Task: estimate the r²SCAN, harmonic result for Cu$_{9}$Be$_{4}$AuSi$_{4}$B$_{2}$S$_{20}$ (I$\bar{4}$, no. 82) (element: Au).
Answer: 1D u$_{rms}$(Au) at 298 K (r2SCAN) 0.170 angstrom

Task: estimate the r²SCAN, harmonic result for Ba2LaAuO6 (C2/m) (element: Au).
Answer: 1D u$_{rms}$(Au) at 298 K (r2SCAN) 0.056 angstrom